First-principles data

crystal & space group & system & theory & remark & result \\
\hline
zincblende zinc sulphide & F-43m, no. 216 & zinc-site cobalt & DFT (r2SCAN) & - & number of unpaired electrons (q = 0) 3; number of unpaired electrons (q = -1) 2; on-site magnetic moment of Co in the 0 charge state, integrated over the PAW sphere 2.44 μB; on-site magnetic moment of Co in the -1 charge state, integrated over the PAW sphere 1.83 μB \\
silicon carbodiimide nitride & Aea2, no. 41 & silicon-site tantalum & DFT (r2SCAN) & the spin is unsure & number of unpaired electrons (q = +1) 0.0; number of unpaired electrons (q = 0) 1; number of unpaired electrons (q = -1) 0.0; number of unpaired electrons (q = -2) 1; number of unpaired electrons (q = -3) 0.0; on-site magnetic moment of Ta in the 0 charge state, integrated over the PAW sphere 0.64 μB \\
Ga3AlP4 & P-43m & C on Al's site, an ordered alloy & DFT (r2SCAN) & - & number of unpaired electrons (q = +1) 0.0; number of unpaired electrons (q = 0) 1; number of unpaired electrons (q = -1) 0.0; on-site magnetic moment of C in the 0 charge state, integrated over the PAW sphere 0.28 μB \\
hexagonal molybdenum ditelluride & - & gold at an interstitial site & r²SCAN+rVV10 & the spin is unsure; a lower state may be missing & number of unpaired electrons (q = +1) 0.0; number of unpaired electrons (q = 0) 1; number of unpaired electrons (q = -1) 0.0; on-site magnetic moment of Au in the 0 charge state, integrated over the PAW sphere 0.09 μB \\
zirconium orthosilicate & I41/amd, no. 141 & oxygen-site boron & DFT (r2SCAN) & the spin is unsure & number of unpaired electrons (q = +5) 0.0; number of unpaired electrons (q = +3) 0.0; number of unpaired electrons (q = +2) 1; number of unpaired electrons (q = +1) 0.0; number of unpaired electrons (q = 0) 1; number of unpaired electrons (q = -1) 2 \\
2H-MoSe2 & P63/mmc & Pb on Mo's site & r²SCAN+rVV10 & the spin is unsure & number of unpaired electrons (q = +1) 1; number of unpaired electrons (q = 0) 2; number of unpaired electrons (q = -1) 1; number of unpaired electrons (q = -2) 0.0; on-site magnetic moment of Pb in the +1 charge state, integrated over the PAW sphere 0.01 μB; on-site magnetic moment of Pb in the 0 charge state, integrated over the PAW sphere 0.01 μB \\
cubic calcium fluoride & - & fluorine-site selenium & DFT (r2SCAN) & - & number of unpaired electrons (q = +5) 0.0; number of unpaired electrons (q = +3) 0.0; number of unpaired electrons (q = +2) 1; number of unpaired electrons (q = +1) 0.0; number of unpaired electrons (q = 0) 1; number of unpaired electrons (q = -1) 0.0 \\
ordered Mg0.75Cd0.25Te & P-43m, no. 215 & magnesium-site copper, ordered alloy & r²SCAN+rVV10 & the spin is unsure & number of unpaired electrons (q = +1) 2; number of unpaired electrons (q = 0) 1; number of unpaired electrons (q = -1) 0.0; on-site magnetic moment of Cu in the +1 charge state, integrated over the PAW sphere 0.36 μB; on-site magnetic moment of Cu in the 0 charge state, integrated over the PAW sphere 0.29 μB \\
cubic boron arsenide & F-43m, no. 216 & argon at an interstitial site & DFT (r2SCAN) & the spin is unsure; a lower state may be missing & number of unpaired electrons (q = +1) 1; number of unpaired electrons (q = 0) 0.0; on-site magnetic moment of Ar in the +1 charge state, integrated over the PAW sphere 0.04 μB \\
rhombohedral yttrium oxyfluoride & R-3m, no. 166 & yttrium-site iridium & DFT (r2SCAN) & the spin is unsure & number of unpaired electrons (q = -2) 0.0; on-site magnetic moment of Ir in the +4 charge state, integrated over the PAW sphere 0.87 μB; on-site magnetic moment of Ir in the +3 charge state, integrated over the PAW sphere 0.53 μB; on-site magnetic moment of Ir in the +1 charge state, integrated over the PAW sphere 0.66 μB; on-site magnetic moment of Ir in the 0 charge state, integrated over the PAW sphere 1.35 μB; on-site magnetic moment of Ir in the -1 charge state, integrated over the PAW sphere 0.78 μB \\
ordered In0.25Al0.75As & P-43m, no. 215 & indium-site nickel, ordered alloy & DFT (r2SCAN) & - & number of unpaired electrons (q = 0) 3; number of unpaired electrons (q = -1) 2; number of unpaired electrons (q = -2) 1; on-site magnetic moment of Ni in the 0 charge state, integrated over the PAW sphere 1.35 μB; on-site magnetic moment of Ni in the -1 charge state, integrated over the PAW sphere 1.26 μB; on-site magnetic moment of Ni in the -2 charge state, integrated over the PAW sphere 0.80 μB \\
Pb2ZrTiO6 & R3m & Ni on Ti's site & DFT (r2SCAN) & - & number of unpaired electrons (q = +2) 0.0; number of unpaired electrons (q = 0) 0.0; number of unpaired electrons (q = -1) 1; number of unpaired electrons (q = -2) 2; number of unpaired electrons (q = -4) 0.0; on-site magnetic moment of Ni in the -1 charge state, integrated over the PAW sphere 0.90 μB \\
boron nitride & F-43m, no. 216 & argon at an interstitial site & DFT (r2SCAN) & the spin is unsure; a lower state may be missing & number of unpaired electrons (q = +2) 0.0; number of unpaired electrons (q = +1) 1; number of unpaired electrons (q = 0) 0.0; number of unpaired electrons (q = -2) 0.0; on-site magnetic moment of Ar in the +1 charge state, integrated over the PAW sphere -0.02 μB \\
aluminum antimonide & F-43m, no. 216 & aluminum-site vanadium & r²SCAN+rVV10 & - & number of unpaired electrons (q = 0) 2; number of unpaired electrons (q = -1) 3; on-site magnetic moment of V in the 0 charge state, integrated over the PAW sphere 2.13 μB; on-site magnetic moment of V in the -1 charge state, integrated over the PAW sphere 2.48 μB \\
MgZnO2 & Pmc21 & interstitial Cu, an ordered alloy & DFT (r2SCAN) & the spin is unsure; a lower state may be missing & number of unpaired electrons (q = +2) 1; number of unpaired electrons (q = +1) 0.0; on-site magnetic moment of Cu in the +2 charge state, integrated over the PAW sphere 0.59 μB \\
ordered In0.5Al0.5P & P-4m2, no. 115 & aluminum-site silver & DFT (r2SCAN) & the spin is unsure & number of unpaired electrons (q = -1) 1; number of unpaired electrons (q = -2) 0.0 \\
α-niobium dioxide & - & boron at an interstitial site & DFT (r2SCAN) & a lower state may be missing & number of unpaired electrons (q = +3) 0.0; number of unpaired electrons (q = +2) 1 \\
3R-molybdenum disulphide & R3m, no. 160 & molybdenum-site beryllium & r²SCAN+rVV10 & the spin is unsure & number of unpaired electrons (q = 0) 2; on-site magnetic moment of Be in the 0 charge state, integrated over the PAW sphere 0.01 μB \\
HfSiO4 & I41/amd & K on Si's site & DFT (r2SCAN) & - & number of unpaired electrons (q = -3) 0.0; on-site magnetic moment of K in the +2 charge state, integrated over the PAW sphere 0.00 μB; on-site magnetic moment of K in the 0 charge state, integrated over the PAW sphere -0.01 μB \\
magnesium aluminum oxide spinel & Fd-3m, no. 227 & aluminum-site lithium & DFT (r2SCAN) & - & number of unpaired electrons (q = -1) 1; number of unpaired electrons (q = -2) 0.0 \\
CuAu-ordered Ga0.5Al0.5As & P-4m2, no. 115 & platinum at an interstitial site, ordered alloy & DFT (r2SCAN) & the spin is unsure; a lower state may be missing & number of unpaired electrons (q = +1) 1; number of unpaired electrons (q = 0) 0.0; on-site magnetic moment of Pt in the +1 charge state, integrated over the PAW sphere 0.14 μB \\
ordered Mg0.5Zn0.5Se & P-4m2, no. 115 & zinc-site titanium, ordered alloy & r²SCAN+rVV10 & the spin is unsure & number of unpaired electrons (q = +2) 0.0; number of unpaired electrons (q = +1) 1; number of unpaired electrons (q = 0) 2; on-site magnetic moment of Ti in the +1 charge state, integrated over the PAW sphere 0.90 μB; on-site magnetic moment of Ti in the 0 charge state, integrated over the PAW sphere 1.62 μB \\
ordered Sc0.125Al0.875N & Cm, no. 8 & aluminum-site iridium, ordered alloy, Wyckoff position 2a, coordinated by 4 N at an average distance of 1.91 Å & DFT (r2SCAN) & the spin is unsure & number of unpaired electrons (q = +3) 1; number of unpaired electrons (q = +2) 0.0; number of unpaired electrons (q = +1) 1; number of unpaired electrons (q = -2) 2; number of unpaired electrons (q = -3) 1; number of unpaired electrons (q = -4) 0.0 \\
rutile MgF2 & P42/mnm & Rh on Mg's site & DFT (r2SCAN) & the spin is unsure & number of unpaired electrons (q = +2) 1; number of unpaired electrons (q = +1) 0.0; number of unpaired electrons (q = 0) 1; number of unpaired electrons (q = -1) 2; on-site magnetic moment of Rh in the +2 charge state, integrated over the PAW sphere 0.76 μB; on-site magnetic moment of Rh in the 0 charge state, integrated over the PAW sphere 0.89 μB \\